First-principles data

Mg3Y2Si3N8 (Pm, No. 6), neutral yttrium self-interstitial, cell size N_atoms = 32 by BEEF-vdW (remark: doubtful) => net spin moment of the cell 0.000 μB, largest spin moment on one atom 0.000 μB